Computed values

LAK on r²SCAN geometries gives a Ga atom (bonded to 5 O at 1.91 to 2.07 Å) in amorphous GaZnO_x (Ga/Zn = 5/1) (defect-free quenched configuration #6) (remark: such values missed their lab check; a learned potential made the glass; the sign means little, as η is near 1) a ⁷¹Ga C_Q of -13.9 MHz. LAK on r²SCAN geometries gives a Ga atom (bonded to 4 O; 2.42 Å from the defect) at interstitial H (charge +1; as a hydroxyl; nearest metals Ga at 2.4 Å, In at 2.6 Å, In at 2.6 Å, In at 2.7 Å and In at 2.9 Å) in amorphous InGaO_x (In/Ga = 1/1) (remark: such values missed their lab check; a learned potential made the glass) a ⁷¹Ga C_Q of 11.3 MHz. LAK on r²SCAN geometries gives a Ga atom (bonded to 4 O; to 5 O without the defect; 2.27 Å from the defect) at an O vacancy (charge +2; the missing O was bonded to 1 In and 3 Ga; nearest metals Ga at 1.8 Å, Ga at 2.3 Å, In at 2.8 Å, Ga at 3.2 Å and Ga at 3.5 Å) in amorphous InGaO_x (In/Ga = 1/2) (remark: such values missed their lab check; a learned potential made the glass; the sign means little, as η is near 1) a ⁷¹Ga C_Q of 24.0 MHz. LAK on r²SCAN geometries gives a Ga atom (bonded to 4 O at 1.84 to 1.92 Å) in non-crystalline Ga2O3 (defect-free quenched configuration #7) (remark: such values missed their lab check; a learned potential made the glass) a ⁷¹Ga C_Q of -20.4 MHz.